DFT results

Crystal & Space group & Case & Method & Remark & Result \\
\hline
ferroelectric orthorhombic HfO$_2$ & - & strontium–strontium defect pair (Sr$_{\mathrm{Hf}}$–Sr$_{\mathrm{Hf}}$) & DFT-HSE06 & - & association energy (positive = bound) for Fermi level in the middle of the gap -0.61 eV; association energy (positive = bound) for Fermi level at the conduction band minimum -0.61 eV; association energy (positive = bound) for neutral defects 0.24 eV \\
alpha-Al2O3 & R-3c & C on Al's site next to Mg on Al's site & DFT-HSE06 & C_Al–Mg_Al(-6) can rearrange into a lower defect; C_Al–Mg_Al(-6) has rearranged away from the named sites; the host may rearrange around C_Al–Mg_Al(-6); some electrons of C_Al–Mg_Al(-6) may be the host's own; C_Al–Mg_Al(-6) may not be converged; the host may rearrange around C_Al(-3) & association energy (positive = bound) for C$_{\mathrm{Al}}^{3-}$ + Mg$_{\mathrm{Al}}^{-}$ + 2 e⁻ -> (C$_{\mathrm{Al}}$-Mg$_{\mathrm{Al}}$)$^{6-}$ -0.23 eV \\
InGaZnO4 & P2/m & Sn on In's site next to a vacancy of O, an ordered alloy & DFT-r2SCAN & - & association energy (positive = bound) for Sn$_{\mathrm{In}}^{+}$ + V$_{\mathrm{O}}^{2+}$ -> (Sn$_{\mathrm{In}}$-V$_{\mathrm{O}}$)$^{3+}$ -0.81 eV; association energy (positive = bound) for Sn$_{\mathrm{In}}^{+}$ + V$_{\mathrm{O}}^{0}$ -> (Sn$_{\mathrm{In}}$-V$_{\mathrm{O}}$)$^{+}$ -0.14 eV \\
quartz (SiO$_2$) & P3$_2$21 & hafnium–sulfur defect pair (Hf$_{\mathrm{Si}}$–S$_{\mathrm{O}}$) & DFT-HSE06 & Hf_Si–S_O(+3) may not be converged; S_O(+2) may not be converged; the host may rearrange around S_O(+2) & association energy (positive = bound) for Fermi level at the valence band maximum 2.54 eV \\
rhombohedral LaAlO3 & R-3c & Mg on Al's site next to Mg on Al's site & DFT-r2SCAN & - & association energy (positive = bound) for Mg$_{\mathrm{Al}}^{-}$ + Mg$_{\mathrm{Al}}^{-}$ -> (Mg$_{\mathrm{Al}}$-Mg$_{\mathrm{Al}}$)$^{2-}$ -0.27 eV \\
4H-SiC & - & aluminum–vacancy defect pair (Al$_{\mathrm{Si}}$–V$_{\mathrm{Si}}$) & DFT-r2SCAN & Al_Si–v_Si(-1) can rearrange into a lower defect; Al_Si–v_Si can rearrange into a lower defect; v_Si can rearrange into a lower defect & association energy (positive = bound) for Al$_{\mathrm{Si}}^{-}$ + V$_{\mathrm{Si}}^{0}$ -> (Al$_{\mathrm{Si}}$-V$_{\mathrm{Si}}$)$^{-}$ -0.15 eV \\
hexagonal GaN & - & aluminum–fluorine defect pair (Al$_{\mathrm{Ga}}$–F$_{\mathrm{N}}$) & DFT-HSE06 & - & association energy (positive = bound) for Al$_{\mathrm{Ga}}^{0}$ + F$_{\mathrm{N}}^{2+}$ -> (Al$_{\mathrm{Ga}}$-F$_{\mathrm{N}}$)$^{2+}$ 0.02 eV; association energy (positive = bound) for Al$_{\mathrm{Ga}}^{0}$ + F$_{\mathrm{N}}^{0}$ -> (Al$_{\mathrm{Ga}}$-F$_{\mathrm{N}}$)$^{0}$ 0.26 eV \\
BN & F-43m & O on N's site next to interstitial H & DFT-r2SCAN & - & association energy (positive = bound) for O$_{\mathrm{N}}^{+}$ + H$_{\mathrm{i}}^{+}$ -> (O$_{\mathrm{N}}$-H$_{\mathrm{i}}$)$^{2+}$ -0.63 eV; association energy (positive = bound) for O$_{\mathrm{N}}^{+}$ + H$_{\mathrm{i}}^{-}$ -> (O$_{\mathrm{N}}$-H$_{\mathrm{i}}$)$^{0}$ 2.20 eV \\
sinoite (Si$_2$N$_2$O) & - & boron–oxygen defect pair (B$_{\mathrm{Si}}$–O$_{\mathrm{N}}$) & DFT-r2SCAN & - & association energy (positive = bound) for B$_{\mathrm{Si}}^{-}$ + O$_{\mathrm{N}}^{+}$ -> (B$_{\mathrm{Si}}$-O$_{\mathrm{N}}$)$^{0}$ 2.02 eV; association energy (positive = bound) for B$_{\mathrm{Si}}^{-}$ + O$_{\mathrm{N}}^{-}$ -> (B$_{\mathrm{Si}}$-O$_{\mathrm{N}}$)$^{2-}$ -0.37 eV \\
HfZrO4 & Pc & Al on Hf's site next to La on Hf's site, an ordered alloy & DFT-r2SCAN & the host may rearrange around Al_Hf–La_Hf(+1); the host may rearrange around La_Hf(+1) & association energy (positive = bound) for Al$_{\mathrm{Hf}}^{0}$ + La$_{\mathrm{Hf}}^{+}$ -> (Al$_{\mathrm{Hf}}$-La$_{\mathrm{Hf}}$)$^{+}$ 1.02 eV \\
monoclinic ZrO$_2$ & - & calcium–tantalum defect pair (Ca$_{\mathrm{Zr}}$–Ta$_{\mathrm{Zr}}$) & DFT-HSE06 & - & association energy (positive = bound) for Fermi level in the middle of the gap 0.51 eV; association energy (positive = bound) for Fermi level at the conduction band minimum 0.13 eV \\
bixbyite In2O3 & Ia-3 & Sn on In's site next to Sn on In's site & DFT-HSE06 & - & association energy (positive = bound) for Fermi level at the host's own trapped hole's level -0.42 eV; association energy (positive = bound) for Fermi level in the middle of the gap -0.42 eV; association energy (positive = bound) for Fermi level at the conduction band minimum -0.42 eV; association energy (positive = bound) for neutral defects -0.42 eV \\